- MoNbN2 (P4/mmm), with the lattice vectors of ZrNbN2: LDA (VWN) density of states within about 0.2 eV of the Fermi level 0.689 states/eV per atom, mean Fermi velocity 5.157 10⁵ m/s, largest spin moment on one atom 0.000 μB